Simulation summary

formula; theory; remark; thermodynamic threshold energy at 0 K [eV]
gas-phase dissociative electron attachment e⁻ + HfCpF → HfF⁻ + Cp; PBE0-D3(BJ)//ωB97X-D3(BJ); not checked against measurements; 4.13